{"compound": "Rb₂SrPuBr₈", "space_group": "P-1", "method": "r2SCAN+U", "magnetic moment at the Pu site [μ_B]": 4.05}
{"compound": "Na2ScCrF8", "space_group": "Cmmm", "method": "r2SCAN+U", "total magnetic moment per atom [Bohr magnetons per atom]": 0.25}
{"compound": "Cd(SH)2", "space_group": "P-1", "method": "r2SCAN+rVV10", "average volume of cadmium atoms by Bader partitioning [Å³]": 21.1, "average volume of hydrogen atoms by Bader partitioning [Å³]": 6.4, "average volume of sulfur atoms by Bader partitioning [Å³]": 28.9}
{"compound": "La2Pt4Ga3P", "space_group": "P-4m2", "method": "r²SCAN", "La 5d partial density of states at the Fermi level per eV per La atom": 0.79, "La 4f partial density of states at the Fermi level per eV per La atom": 0.081, "Pt 5d partial density of states at the Fermi level per eV per Pt atom": 0.34, "Ga 4s partial density of states at the Fermi level per eV per Ga atom": 0.051, "Ga 4p partial density of states at the Fermi level per eV per Ga atom": 0.53, "P 3p partial density of states at the Fermi level per eV per P atom": 0.16}
{"compound": "CoGaGe", "space_group": "Pnma", "method": "r²SCAN", "electric field gradient Vzz at Co [×10²¹ V/m²]": -2.81, "electric field gradient asymmetry η at the cobalt nucleus": 0.52, "magnitude of the Co quadrupole coupling constant [MHz]": 28.5, "highest-frequency Co NQR line [MHz]": 5.95, "electric field gradient Vzz at Ga [×10²¹ V/m²]": -8.96, "electric field gradient asymmetry η at the gallium nucleus": 0.79}
{"compound": "Hf₃Pt₃As₄", "space_group": "I-43d", "method": "r²SCAN", "E(VB) − E(VB−1) [eV]": 0.00}
{"compound": "SrAg(SO₄)₂", "space_group": "P-1", "method": "r²SCAN", "shear modulus G [GPa]": 24.6, "modulus of elasticity in tension [GPa]": 64.5, "transverse contraction ratio": 0.31, "calculated density [g/cm^3]": 4.24, "bulk modulus −V(∂P/∂V) [GPa]": 52.3, "AU": 1.1}
{"compound": "V(PO₄)(OH)", "space_group": "C2/c", "method": "r2SCAN+U", "[101] hole mass [m_e]": 3.9}
{"compound": "NiRuAl₂", "space_group": "P4/mmm", "method": "r²SCAN", "B0 [GPa]": 194}
{"compound": "CoRh₂Al₄", "space_group": "P4/mmm", "method": "r²SCAN", "average volume of cobalt atoms by Bader partitioning [Å³]": 15.3, "average volume of rhodium atoms by Bader partitioning [Å³]": 29.0, "average volume of aluminum atoms by Bader partitioning [Å³]": 6.5}
{"compound": "CaVNiP2", "space_group": "I-4m2", "method": "r²SCAN", "V 3d PDOS per atom integrated over occupied states": 4.1, "centre of gravity of the occupied V 3d states with respect to the Fermi energy [eV]": -2.15, "Ni 3d PDOS per atom integrated over occupied states": 8.9, "centre of gravity of the occupied Ni 3d states with respect to the Fermi energy [eV]": -2.24, "P 3p PDOS per atom integrated over occupied states": 4.1, "centre of gravity of the occupied P 3p states with respect to the Fermi energy [eV]": -4.03}
{"compound": "Y₂MgGe₂", "space_group": "P4/mbm", "method": "r²SCAN", "plasma frequency [eV]": 2.62, "vF,rms [×10⁵ m/s]": 4.98, "resistivity–mean free path product (ρλ) [×10⁻¹⁶ Ω m²]": 36.6, "lowest Drude plasma frequency [eV]": 2.29, "maximum plasma energy ħω_p [eV]": 3.18, "resistivity × MFP along the best axis [×10⁻¹⁶ Ω m²]": 24.9}